Computed values

compound; space group; system; functional; calculated smallest direct gap [eV]
tetragonal SnSiGe2; #122; (110)-oriented surface, hydrogen-terminated film, 10.3 Å thick; HSE06@PBE; 1.557